Calculated properties

[r2SCAN] Au8Ca3Si3 (space group C2/m): elastic stiffness C44 = 29.8 GPa, elastic stiffness C55 = 21.8 GPa, elastic stiffness C66 = 40.5 GPa, elastic stiffness C15 = -7.4 GPa, elastic stiffness C25 = -7.5 GPa, elastic stiffness C35 = 6.1 GPa
[r2SCAN+rVV10] C10H14MnO9 (space group P-1): elastic stiffness C44 = 18.4 GPa, elastic stiffness C55 = 20.5 GPa, elastic stiffness C66 = 13.8 GPa, elastic stiffness C14 = 0.0 GPa, elastic stiffness C15 = -8.2 GPa, elastic stiffness C16 = -3.3 GPa
[r2SCAN] Na2BaMgP2O8 (space group P-3): elastic stiffness C11 = 173 GPa, elastic stiffness C12 = 69.0 GPa, elastic stiffness C13 = 46.2 GPa, elastic stiffness C33 = 135 GPa, elastic stiffness C44 = 50.8 GPa, elastic stiffness C14 = -3.1 GPa
[r2SCAN+rVV10] La2AsN (space group P2/c): elastic stiffness C44 = 29.6 GPa, elastic stiffness C55 = 38.4 GPa, elastic stiffness C66 = 10.4 GPa, elastic stiffness C15 = -7.4 GPa, elastic stiffness C25 = 1.0 GPa, elastic stiffness C35 = 3.6 GPa
[r2SCAN] Zn3LaAs3 (space group Pnma): elastic stiffness C11 = 128 GPa, elastic stiffness C12 = 32.5 GPa, elastic stiffness C13 = 40.2 GPa, elastic stiffness C22 = 162 GPa, elastic stiffness C23 = 48.0 GPa, elastic stiffness C33 = 108 GPa
[r2SCAN] Ca5Ge3O11 (space group P-1): elastic stiffness C45 = 18.9 GPa, elastic stiffness C46 = 0.8 GPa, elastic stiffness C56 = -2.1 GPa
[r2SCAN] HfZr2Zn2 (space group P4/mbm): elastic stiffness C11 = 171 GPa, elastic stiffness C12 = 88.3 GPa, elastic stiffness C13 = 86.9 GPa, elastic stiffness C33 = 141 GPa, elastic stiffness C44 = 55.0 GPa, elastic stiffness C66 = 58.8 GPa
[r2SCAN] AlNbB4 (space group Immm): elastic stiffness C11 = 584 GPa, elastic stiffness C12 = 118 GPa, elastic stiffness C13 = 90.8 GPa, elastic stiffness C22 = 608 GPa, elastic stiffness C23 = 116 GPa, elastic stiffness C33 = 376 GPa
[r2SCAN] BaZnC2O6 (space group R-3): elastic stiffness C15 = -8.8 GPa
[r2SCAN+rVV10] MnIn2SeS3 (space group P1): elastic stiffness C24 = -2.5 GPa, elastic stiffness C25 = -0.4 GPa, elastic stiffness C26 = 1.8 GPa, elastic stiffness C34 = -2.5 GPa, elastic stiffness C35 = -2.6 GPa, elastic stiffness C36 = 0.9 GPa
[r2SCAN] GaPtSc2 (space group P4/mmm): elastic stiffness C11 = 158 GPa, elastic stiffness C12 = 105 GPa, elastic stiffness C13 = 82.6 GPa, elastic stiffness C33 = 147 GPa, elastic stiffness C44 = 65.2 GPa, elastic stiffness C66 = 67.4 GPa
[r2SCAN+rVV10] Hg2KRbAs2 (space group P-3m1): elastic stiffness C11 = 88.2 GPa, elastic stiffness C12 = 37.7 GPa, elastic stiffness C13 = 11.9 GPa, elastic stiffness C33 = 32.0 GPa, elastic stiffness C44 = 14.9 GPa, elastic stiffness C14 = 1.5 GPa
[r2SCAN] CrW4Ta3 (space group P4/mmm): elastic stiffness C11 = 421 GPa, elastic stiffness C12 = 193 GPa, elastic stiffness C13 = 184 GPa, elastic stiffness C33 = 432 GPa, elastic stiffness C44 = 89.6 GPa, elastic stiffness C66 = 82.4 GPa
[r2SCAN] LuNbN2 (space group P63/mmc): elastic stiffness C11 = 499 GPa, elastic stiffness C12 = 146 GPa, elastic stiffness C13 = 128 GPa, elastic stiffness C33 = 547 GPa, elastic stiffness C44 = 189 GPa
[r2SCAN+rVV10] C12H36Cl3CrO6S6 (space group R-3): elastic stiffness C11 = 26.4 GPa, elastic stiffness C12 = 14.9 GPa, elastic stiffness C13 = 11.8 GPa, elastic stiffness C33 = 13.2 GPa, elastic stiffness C44 = 10.8 GPa, elastic stiffness C14 = -0.8 GPa
[r2SCAN] Zn2ScY6 (space group C2/m): elastic stiffness C11 = 85.4 GPa, elastic stiffness C12 = 31.5 GPa, elastic stiffness C13 = 24.8 GPa, elastic stiffness C22 = 84.7 GPa, elastic stiffness C23 = 34.8 GPa, elastic stiffness C33 = 78.6 GPa
[r2SCAN+rVV10] C5H6NO7V3 (space group P21): elastic stiffness C46 = -0.1 GPa
[r2SCAN] PZO (space group P21/c): elastic stiffness C44 = 50.2 GPa, elastic stiffness C55 = 45.3 GPa, elastic stiffness C66 = 46.0 GPa, elastic stiffness C15 = 17.6 GPa, elastic stiffness C25 = -5.7 GPa, elastic stiffness C35 = -14.1 GPa
[r2SCAN] Au5AgSb6 (space group C2/m): elastic stiffness C46 = 25.5 GPa
[r2SCAN+rVV10] C14H16N2O2S (space group P-1): elastic stiffness C44 = 11.4 GPa, elastic stiffness C55 = 4.9 GPa, elastic stiffness C66 = 9.4 GPa, elastic stiffness C14 = 1.6 GPa, elastic stiffness C15 = -0.4 GPa, elastic stiffness C16 = 0.9 GPa
[r2SCAN] V5CrGa2 (space group P-4m2): elastic stiffness C11 = 247 GPa, elastic stiffness C12 = 71.6 GPa, elastic stiffness C13 = 64.4 GPa, elastic stiffness C33 = 259 GPa, elastic stiffness C44 = 77.1 GPa, elastic stiffness C66 = 77.8 GPa
[r2SCAN] Sn4Pd2Sb (space group R-3m): elastic stiffness C11 = 104 GPa, elastic stiffness C12 = 62.6 GPa, elastic stiffness C13 = 66.9 GPa, elastic stiffness C33 = 99.8 GPa, elastic stiffness C44 = 15.3 GPa, elastic stiffness C14 = -3.3 GPa
[r2SCAN+rVV10] Bi2Ba3S7 (space group C2/m): elastic stiffness C11 = 64.2 GPa, elastic stiffness C12 = 18.6 GPa, elastic stiffness C13 = 19.7 GPa, elastic stiffness C22 = 75.5 GPa, elastic stiffness C23 = 18.6 GPa, elastic stiffness C33 = 73.7 GPa
[r2SCAN] TaPt12Al3 (space group P4/mmm): elastic stiffness C11 = 360 GPa, elastic stiffness C12 = 199 GPa, elastic stiffness C13 = 199 GPa, elastic stiffness C33 = 353 GPa, elastic stiffness C44 = 117 GPa, elastic stiffness C66 = 119 GPa